Calculated properties

- TaNb4Si3 (space group C2/c), neutral point defect Ta_Nb, simulation box of 32 atoms: vdW-DF-cx DOS near EF (about ±0.4 eV) 0.555 states/eV per atom
- Sc3GeS2 (space group P-3m1), point defect Ta_Sc (next to 6 S), x_Ta = 3.7%: DFT-HSE06 DOS near EF (about ±0.4 eV) 0.283 states/eV per atom